Calculated properties

## tetrachlorotitanium (C2/c)
LDA results
electron effective mass: 3.45 m_e

## TlInAl₂Br₈ (P1̄), ultrathin sheet, 2 layers thick
rev-vdW-DF2 results
electron effective mass: 0.57 m_e

## ordered Ga₀.₈Al₀.₂As₀.₁P₀.₃Sb₀.₆ (P1)
PBE results
remark: doubtful: the gap is so narrow that the bands may be inverted
electron effective mass: 0.03 m_e

## PbF4 (I4/mmm)
LDA results
electron effective mass: 0.65 m_e

## SnSi₂Ge₃ (I4̄m2)
GLLB-SC results
electron effective mass: 0.07 m_e

## ordered Ge₀.₅Si₀.₅O₂ (C2)
PBE results
electron effective mass: 0.64 m_e

## ordered W₀.₅Mo₀.₅S₁.₅Se₀.₅ (Cm)
r²SCAN results
remark: doubtful
electron effective mass: 0.59 m_e

## Be₂LaScO₅ (Cc)
LDA results
electron effective mass: 1.30 m_e

## ZrSnO₄ (Pmma)
AM05 results
electron effective mass: 0.98 m_e

## ZrSSe (P3m1), ultrathin sheet, 2 layers thick
PBE+D3(BJ) results
electron effective mass: 0.42 m_e

## Mg2Cd4SSe5 (P3m1)
PBE results
electron effective mass: 0.12 m_e

## SnPtS₄ (P2/m)
LDA (VWN) results
electron effective mass: 0.45 m_e

## ordered Mg₀.₅Zn₀.₅Se (R3m)
PBE+D3 results
electron effective mass: 0.13 m_e

## 2H-stannic sulfide (P3̄m1), ultrathin sheet, 4 layers thick
GLLB-SC results
remark: doubtful: differences from other cells or methods may come from unequal k-meshes, smearings or other settings
electron effective mass: 0.42 m_e

## yttrium orthoniobate (P2₁)
PBE results
electron effective mass: 2.04 m_e

## CdBiS₂I (C2/m)
PBEsol results
electron effective mass: 0.27 m_e